{"compound": "monolayer ZrSe2 on a polar monolayer of α-In2Se3-type Al2Se3", "system": "1×1 on 1×1 cells, the polar layer strained to fit, the polar layer's dipole towards ZrSe2, which lies on its fourfold side", "method": "rev-vdW-DF2", "remark": "not checked against measurements; rough, as the gap is nearly or fully closed", "V(top vacuum) − V(bottom vacuum) [V]": 1.279}
{"compound": "ZrSe2/CuBiP2Se6 heterostructure (monolayer on polar monolayer)", "system": "√3×√3 on 1×1 cells, rotated by 30°, the polar layer strained to fit, the polar layer's dipole towards ZrSe2, which lies on its side with the Cu", "method": "optB86b-vdW", "remark": "not checked against measurements", "V(top vacuum) − V(bottom vacuum) [V]": 0.156}